First-principles data

Within r2SCAN+U+rVV10, WOCl3 in P42/mnm (remark: has imaginary modes) is found to have a minimum phonon frequency (negative if imaginary) of -77 cm^-1, a maximum phonon frequency of 952 cm^-1 and a highest LO phonon frequency at Γ of 839 cm^-1.

MnSbO4 in Cmmm (at 600 K) was studied in r2SCAN+U, where its heat-carrier mean free path (median) equals 23 nm, its κ-weighted median phonon speed equals 4.3 km s⁻¹ and its κ-weighted median phonon relaxation time equals 5.4 ps.